First-principles data

Compound & Symmetry & Case & Method & Remark & Highest phonon wavenumber at q = 0 (without LO–TO splitting) [cm-1] \\
\hline
orthorhombic SnHg4SeTe4 & Imm2 & - & PET-OMat-S (machine-learned potential) & without LO-TO splitting & 131 \\
monoclinic CoInCu4 & Pm & - & MACE-MPA-0 (machine-learned potential) & without LO-TO splitting & 246 \\
cubic Bi2Si2O7 & Fd-3m & - & MACE-MPA-0 (machine-learned potential) & without LO-TO splitting & 676 \\
Al3N2As & I-4m2 & -0.75% biaxial strain in the (001) plane & PET-OMAD-S (machine-learned potential) & without LO-TO splitting & 604 \\
BaSrLaRuO6 & F-43m & - & MACE-MPA-0 (machine-learned potential) & not the ground state; without LO-TO splitting & 753 \\
Re3FePdNi3 & P4mm & - & SevenNet-l3i5 (machine-learned potential) & without LO-TO splitting & 353 \\
tetragonal ordered PbS0.4Se0.2Te0.4 & I4mm & - & MACE-MPA-0 (machine-learned potential) & without LO-TO splitting & 238 \\
orthorhombic ordered BaZn0.5Cd0.5 & Imm2 & - & PET-OMat-S (machine-learned potential) & without LO-TO splitting & 113 \\
AgZn5 & P-62m & - & HSE12s & without LO-TO splitting & 206 \\
tetragonal CuInSiTe4 & I-4 & - & PBEsol+D3(BJ) & without LO-TO splitting & 355 \\
hexagonal SrAg4Zn & P-6m2 & - & SevenNet-0 (machine-learned potential) & without LO-TO splitting & 166 \\
orthorhombic V3GaC & Cmcm & - & PET-MAD-S 1.6 (machine-learned potential) & without LO-TO splitting & 694 \\
cubic Ta3Pd & Pm-3n & - & EAM (force field) & without LO-TO splitting & 206 \\
monoclinic C26H10F4S4 & P2_1/c & P = 0.5 GPa & HSE06+D3(BJ) & without LO-TO splitting & 3268 \\
monoclinic Ti5Au & C2/m & - & PET-MAD-S 1.6 (machine-learned potential) & doubtful: it relaxed to a cell whose proportions differ from the given one's by over 8%; without LO-TO splitting & 248 \\
monoclinic Al3Te2Se2 & C2/m & - & PET-OMat-S (machine-learned potential) & without LO-TO splitting & 321 \\
rhombohedral LaTlTe2 & R-3m & - & GGA-PBEsol & without LO-TO splitting & 138 \\
monoclinic C5FeSe5 & C2/c & - & rVV10 & without LO-TO splitting & 1171 \\
ZnGaSnAs3 & Imm2 & - & GGA-PBEsol & without LO-TO splitting & 254 \\
PbZn3S2Se2 & Pmm2 & - & PET-MAD-S 1.6 (machine-learned potential) & without LO-TO splitting & 293 \\
rhombohedral TiTa2SiC4 & R3m & - & SevenNet-l3i5 (machine-learned potential) & without LO-TO splitting & 667 \\
orthorhombic FeTe5 & Cmmm & - & SevenNet-0 (machine-learned potential) & doubtful: it relaxed to a cell whose proportions differ from the given one's by over 8%; without LO-TO splitting & 212 \\
cubic diplatinum silicide & Fm-3m & - & r2SCAN meta-GGA & without LO-TO splitting & 330 \\
Cs2SeO3 & P321 & - & GGA-PBEsol & without LO-TO splitting & 790 \\
hexagonal FeCoSi & P6_3/mmc & - & r2SCAN meta-GGA & doubtful; without LO-TO splitting & 403 \\
tetragonal Ti2Pd4Ni2B & I4/mmm & - & GGA-PBEsol & without LO-TO splitting & 607 \\
tetragonal InAl2 & I4/mmm & - & MACE-MPA-0 (machine-learned potential) & without LO-TO splitting & 225 \\
orthorhombic Ca4Ni4AlCd & Pmmm & - & PET-OMat-S (machine-learned potential) & without LO-TO splitting & 307 \\
orthorhombic C2N2Se & Cmce & P = 2 GPa & r2SCAN+D3(BJ) & without LO-TO splitting & 2273 \\
tetragonal V2Pd3Zn & P4/mmm & - & PET-OMat-S (machine-learned potential) & without LO-TO splitting & 265 \\
orthorhombic Mo5CoPd3Pt & Pmm2 & - & MACE-MPA-0 (machine-learned potential) & without LO-TO splitting & 210 \\
Cu2ZnSnSeTe3 & Ama2 & - & PET-OMat-S (machine-learned potential) & without LO-TO splitting & 192 \\